DFT results

compound, system, theory, remark, result
the reaction HCN* → CN* + H* on Si/Ti-terminated C54-TiSi2(131) (axes a < b < c), -, harmonic transition-state theory on rev-vdW-DF2, this method missed its lab check on barriers, "log10 of the reverse rate constant in s⁻¹ at 300 °C, per site at unit coverages 8.4; log10 of the probability of reaction per surface impingement from the gas at 300 °C 0.0"
gaseous IrF3(OH), name: trifluoro(hydroxo)iridium, PBE0-D3(BJ)//ωB97X-D3(BJ), not checked against measurements, VEA 3.35 eV; adiabatic electron affinity EA_ad 3.64 eV; anion vertical detachment energy 4.03 eV